formula; symmetry; method; lowest optical phonon at the zone centre (negative if imaginary) [cm⁻¹]
BaAl₂Si₂O₈; P3̄; r2SCAN; 85.58